First-principles data

DFT (LDA) run on Li2O in P4_2/mnm, relaxed from the Pnnm structure (remark: doubtful: it includes the strain energy of another functional's geometry) finished: energy relative to the Fm-3m structure = 78.53 meV/atom
WC run on Rb2O in P-3m1 (remark: doubtful: it includes the strain energy of another functional's geometry) finished: energy relative to the Fm-3m structure = 11.63 meV/atom
WC run on IrGe2 in I4/mcm (remark: doubtful: it includes the strain energy of another functional's geometry) finished: energy relative to the Fm-3m structure = 48.03 meV/atom
EAM (force field) run on Cu3Al in I4/mmm finished: energy relative to the Fm-3m structure = -88.23 meV/atom
WC run on Mg2AuAg in Fm-3m, I4/mmm starting geometry (remark: doubtful: it includes the strain energy of another functional's geometry) finished: energy relative to the Fm-3m structure = -2.07 meV/atom
PBEsol+D3(BJ) run on Sr2AuP in R3m finished: energy relative to the Fm-3m structure = 151.9 meV/atom
RPA@r²SCAN run on Sr2AuSb in P4/mmm finished: energy relative to the Fm-3m structure = 109.0 meV/atom
DFT-HSE06 run on SrHfF6 in R-3m (remark: doubtful: it includes the strain energy of another functional's geometry) finished: energy relative to the Fm-3m structure = 92.65 meV/atom